{"formula": "rhombohedral lead hexachloroplatinate", "sg": "R-3m", "xc": "r²SCAN+rVV10", "chain–chain binding energy E_bind [meV/Å]": 106}